| Compound | Symmetry | Method | Remark | Result |
|---|---|---|---|---|
| CaNi2Cu3 | P6/mmm, No. 191 | DFT-r2SCAN | - | resistivity times mean free path along worst axis 13.0 ×10⁻¹⁶ Ω m² |
| HfFe3P2 | C2/m | DFT-r2SCAN | - | magnetisation 0.059 T; spin polarisation at Fermi level -37 % |
| La2Cr3O12 | Fddd, No. 70 | DFT-r2SCAN | - | mean electron effective mass 1.60 m_e |
| CaMg3Ga | P21/m | DFT-r2SCAN | metallic, and in good metals electrons carry most of the heat | bulk over shear modulus 1.45; longitudinal sound speed 5.43 km/s; transverse sound speed 3.25 km/s; mean sound speed 3.60 km/s; Debye temperature 368 K; minimum lattice thermal conductivity 0.78 W/(m K) |
| Y4C2O | Imma, No. 74 | DFT-r2SCAN | - | absorption of a small sphere in water (400 to 700 nm) 17 μm²/μm³; absorption of a small sphere in water (700 to 1350 nm) 6.5 μm²/μm³ |
| C15H14ClN | Cc, No. 9 | r2SCAN+rVV10 | - | electron density of states mass 16 m_e; effective density of conduction states at 300 K 1.6e+21 per cm³; distance to the next conduction band 0.00 eV; hole mass 3.0 m_e; hole density of states mass 3.9 m_e; effective density of valence states at 300 K 1.9e+20 per cm³ |
| Sc5Bi4Se | I4/mmm, No. 139 | r2SCAN+rVV10 | - | elastic constant (C11) 116 GPa; elastic constant (C12) 63.6 GPa; elastic constant (C13) 25.1 GPa; elastic constant (C33) 158 GPa; elastic constant (C44) 28.5 GPa; elastic constant (C66) 67.5 GPa |
| KMnCl2F | P4/mmm, No. 123 | r2SCAN+U | - | field gradient Vzz (K) 0.22 ×10²¹ V/m²; field gradient's asymmetry (K) 0.00; quadrupole coupling size (K) 0.325 MHz; highest NQR line (K) 0.163 MHz; field gradient Vzz (Mn) -6.27 ×10²¹ V/m²; field gradient's asymmetry (Mn) 0.00 |